Calculated properties

Ti₃Co₂Ga₃ in P6̄2m | PET-OMat-S (machine-learned potential) (remark: without LO-TO splitting) | highest zone-center phonon: 253 cm-1